With r²SCAN+rVV10, we obtain for the reaction Al-O-H* + TiCl4 → Al-O-TiCl3* + HCl (next cycle's ligand exchange; following O-H* + AlMe3 → O-AlMe2* + CH4 and then O-AlMe2* + H2O → O-AlMe(OH)* + CH4 and then O-AlMe(OH)* + H2O → O-Al(OH)2* + CH4; the grafted Al is bonded to one O and one OH of the surface) on α-cristobalite SiO2(101) with 4.9 single silanols per nm² (1.63 nm² cell) (remark: not checked against measurements; the starting surface has a lower form) a ΔE_ads of the pre-reaction complex (negative when bound) of -1.17 eV, an E(separated products) − E(separated reactants) of -0.55 eV, a reaction energy ΔE_r before product desorption, referenced to the separated reactants of -0.77 eV and an E_des of the gas-phase product of 0.22 eV.